Calculated properties

- HfPd4Al3 [R-3m]: r2SCAN-L R at 589 nm 56.42 %, refractive index at a wavelength of 589 nm 2.402, optical constant k at λ = 589 nm 3.236, refractive index at a wavelength of 193 nm 1.739, optical constant k at λ = 193 nm 1.991